Simulation summary

YScZnIn (space group F-43m) by r2SCAN+SOC → N(E) within ~0.4 eV of EF 0.641 states/eV per atom